First-principles data

Ba2NCl (R-3m), O substituting for Cl, 14.3% O; HSE06; calculated largest Eg near the Fermi energy: 1.459 eV; calculated E_gap (HOMO-LUMO): 0.476 eV; net spin magnetic moment per cell: 1 μ_B
Au2SiO3 (Cc); PBEsol; formation energy from the elements: -1.16 eV per atom
CaLaYAg (P4mm), (110) surface, 12.8 Å slab; r²SCAN; work function: 2.88 eV
ZrTi2MoN2 (P2/m), C substituting for N (next to 4 Ti and 2 Zr), 1 in 8; HSEsol; electronic density of states near the Fermi level (within about 0.4 eV): 0.314 states/eV per atom
FeSi-type RuSi (P213), Pt substituting for Si, 1 in 16; LAK (remark: doubtful: it includes the strain energy of another functional's geometry); energy of substitution: 2.99 eV
V2Ru (P-3m1), (11-20) surface, 8.4 Å slab; r2SCAN+D3(BJ)-ATM+SOC; work function: 4.75 eV
Mg4Rh2AuCu (R-3m); r²SCAN; unit cell dimension a: 4.425 Å; c lattice constant: 21.71 Å
D019 trititanium aluminide, neutral point defect N_i, 24-atom cell, Al-rich growth conditions; PET-OMat-S (machine-learned potential); formation enthalpy: -3.94 eV